{"compound": "baddeleyite-type hafnium oxide", "system": "defect pair of In incorporated on the Hf sublattice and Ti incorporated on the Hf sublattice (In_{Hf}–Ti_{Hf})", "method": "hybrid DFT (HSE06)", "remark": "the host may rearrange around In_Hf–Ti_Hf(+1); the host may rearrange around In_Hf(+1)", "pairing energy for Fermi level at the host's own trapped hole's level (isolated defects minus complex) [eV]": 0.05}